{"formula": "amorphous Ga-Zn-O with Ga:Zn = 5:1", "case": "Ga atom (bonded to 5 O; 3.84 Å from the defect) at an O vacancy holding one H (charge +1; as H on metal; the missing O was bonded to 2 Ga and 1 Zn; nearest metals Ga at 1.6 Å, Zn at 2.3 Å, Ga at 2.8 Å, Ga at 2.8 Å and Ga at 3.2 Å)", "xc": "r2SCAN", "remark": "not checked against measurements; a learned potential made the glass; without the cell's charged background, about 0.2 eV higher per unit of positive charge; with the core hole its sign may differ", "initial-state ΔBE(Ga 1s) vs. the Ga mean in the defect-free film [eV]": -0.07, "initial-state ΔBE(Ga 1s) vs. the same atom without the defect [eV]": -0.08}
{"formula": "tetragonal Ru2Al3", "sg": "No. 139", "case": "vacancy-assisted Hf migration, on Al's site, paired with a vacancy of Al", "xc": "optB86b-vdW on r2SCAN geometries", "remark": "the same calculation in r2SCAN missed its lab check; a lower, disordered structure isn't counted; an upper bound", "Q at fixed vacancy concentration [eV]": 1.33}
{"formula": "MgO", "case": "H(i)–Na(Mg) pair, charge 0, Cs symmetry, atom: the defect's Na, with 1 H and 6 O as neighbours", "xc": "r2SCAN", "Einstein frequency along the stiffest axis (all other atoms fixed) [1/cm]": 409, "second-highest vibrational wavenumber from the single-atom partial Hessian (all other atoms frozen) [1/cm]": 335, "lowest vibrational wavenumber from the single-atom partial Hessian (all other atoms frozen) [1/cm]": 331}
{"formula": "aqueous conversion of [Ge(C4H5O5)(OH)3] (tetrahedral, singlet, ligand bound by 1 alcohol O, protonated at carboxyl O ×2) to [Ge(C4H4O5)(OH)2(H2O)2] (octahedral, singlet, ligand bound by 1 alcohol O and 1 carboxyl O, protonated at carboxyl O)", "case": "balanced by liquid water; ligand, in any protonation state: L-malate", "xc": "r2SCAN-D4/SMD//B3LYP-D4 with no outer waters", "remark": "not checked against measurements", "standard Gibbs energy change (ΔG°, 25 °C) [kJ mol⁻¹]": 12.5}
{"formula": "β-Si3N4(10-10) with NH2 and NH coverages of 4.5 and 4.5 nm⁻²", "case": "etch step (*N)3SiF + HF(g) → (*N)2SiF2 + *NH (HF breaking the Si-N back bond, with a neighbouring group of the surface as the proton's relay), 1.32 nm² cell", "xc": "transition-state theory on RPBE//r2SCAN+rVV10", "remark": "r2SCAN+rVV10 missed its lab check on barriers", "base-10 logarithm of the reaction rate in s⁻¹ per unoccupied site, starting from the gaseous reactant at 1 Torr and 250 °C": -10.7, "base-10 logarithm of the reaction rate in s⁻¹ per unoccupied site, starting from the gaseous reactant at 1 Torr and 600 °C": -5.3, "log10(k/s⁻¹) for barrier crossing from the adsorbed state at 25 °C": -20.4, "log10(k/s⁻¹) for barrier crossing from the adsorbed state at 250 °C": -6.3, "log10(k/s⁻¹) for barrier crossing from the adsorbed state at 600 °C": 1.3}
{"formula": "amorphous In-Zn oxide (In:Zn = 1:1)", "case": "Zn atom (bonded to 4 O; to 5 O without the defect; 3.40 Å from the defect) at an O vacancy (charge 0; the missing O was bonded to 3 In; nearest metals In at 2.0 Å, In at 2.3 Å, In at 2.6 Å, Zn at 3.2 Å and Zn at 3.3 Å)", "xc": "LAK on r2SCAN geometries", "remark": "such values missed their lab check; a learned potential made the glass; it may ionize in a larger cell", "C_Q(⁶⁷Zn) [MHz]": 42.9}
{"formula": "Mn substituted for Mo at the coincidence heterointerface between (110)-oriented tetragonal MoSi2 and (0001)-oriented β-Si3N4", "case": "most stable site, one solute atom per 0.53 nm², matched at 3:1 surface cells, rotated by 29.9°, Si3N4 strained by 3.1% and 2.8%", "xc": "r2SCAN", "remark": "an idealized interface, with no sites tried inside the Si3N4", "distance from the Mn solute to the nearest Si atom [Å]": 2.30, "distance from the Mn solute to the nearest Mo atom [Å]": 3.03, "Bader charge of the Mn solute [e]": -0.15, "local magnetic moment of the Mn solute from Hirshfeld analysis [Bohr magnetons]": 0.00, "Voronoi volume V_V of solute Mn [Å^3]": 12.0}
{"formula": "amorphous In-Ga-Zn oxide (In:Ga:Zn = 3:2:1)", "case": "In atom (bonded to 6 O at 2.08 to 2.46 Å), defect-free, quenched sample 4", "xc": "r2SCAN with semicore states", "remark": "such values missed their lab check, which had only other elements; a learned potential made the glass", "nuclear quadrupole interaction constant C_Q(¹¹⁵In) [MHz]": -309}
{"formula": "bare bixbyite In2O3(111)", "case": "C atom (bonded to H and 2 C) of intact adsorbed hexafluoroacetylacetone (enol), coverage 0.56 per nm²", "xc": "r2SCAN ΔSCF on r2SCAN+rVV10 geometries", "remark": "its lab check passed, but had no case like this", "C 1s binding energy (referenced to the vacuum level of the adsorbate-free surface, calibrated to one measured line) [eV]": 289.39}
{"formula": "CH on S's site in free-standing monolayer 1T-PtS2", "xc": "r2SCAN+rVV10", "remark": "such values missed their lab check", "transition level ε(1+/0) measured from the VBM [eV]": -0.07, "transition level ε(1+/0) measured down from the CBM [eV]": 2.13, "ε(+1/0) vs. vacuum [eV]": -6.75, "transition level ε(0/1−) measured from the VBM [eV]": 0.91, "transition level ε(0/1−) measured down from the CBM [eV]": 1.15, "ε(0/-1) vs. vacuum [eV]": -5.77}
{"formula": "hydrolysis of the Si–O bond of Si(OH)2F-OH in aqueous solution", "case": "3 further explicit waters, in pure water, an alternative to the lowest path found, associative path", "xc": "ωB97M-V/C-PCM//B3LYP-D4", "remark": "this method missed its lab check; a structure keeps a stray imaginary mode", "Gibbs free energy of activation ΔG‡ at 25 °C for the greatest climb from the reactants or any previously reached minimum [kJ mol⁻¹]": 70.5}
{"formula": "dehydrated amorphous SiO2 surface exposing strained silicon atoms and bearing 1.4 free OH groups per square nanometer", "case": "surface O atom (bonded to H and Si, and to Al of the adsorbate; level with the adsorbate-free surface's top heavy atom) beside intact adsorbed AlEt3, coverage 0.69 per nm²", "xc": "PBEsol ΔSCF on r2SCAN+rVV10 geometries", "remark": "its lab check passed, but had no case like this; one small patch, and a learned potential made the glass; the surface is metastable, as it has a lower form; at best metastable, as a reacted form is lower", "O 1s binding energy (referenced to the vacuum level of the adsorbate-free surface, calibrated to one measured line) [eV]": 539.49, "E_B(O 1s) − E_B(substrate O 1s) [eV]": 1.31}